Calculated properties

1. rhombohedral B13C2(01-15) grown on tetragonal TiAlN2(001) [rock salt (100)]: r2SCAN+rVV10 W_sep 3.05 J/m2, minimum interfacial distance 1.54 Å, contact potential difference Φ(B13C2) − Φ(TiAlN2) 3.15 eV